Computed values

## TiN(111) with a monolayer of O occupying the next N sites and an H:O ratio of 1:3 in that layer, versus amorphous SiO$_2$ with 4.1 OH per nm², initial uptake of WCl5 with no inhibitor, precursor partial pressure 10 Pa
transition-state theory on rev-vdW-DF2//r²SCAN+rVV10 (no better than guessing on published processes) results
remark: this method missed its lab check on sticking probabilities; first steps on ideal surfaces, not a film's selectivity; one patch of a glass that a learned potential made; the slab has a lower form; this approach missed its lab check on selectivity; uptake on oxidised TiN may be too low
log₁₀ of the uptake selectivity ratio, oxidized TiN over SiO$_2$, at 250 °C: -2.5
log₁₀ of the uptake selectivity ratio, oxidized TiN over SiO$_2$, at 400 °C: -2.1
log₁₀ of the uptake selectivity ratio, oxidized TiN over SiO$_2$, at 550 °C: -1.9